First-principles data

At the PBEsol level, Mg2Zn3SSe4 (space group Cm) shows a bulk elastic modulus of 59 GPa.
According to r2SCAN, BaTlSe6I (space group P-6m2, hexagonal) has a cell volume per atom of 36.6 Å³/atom.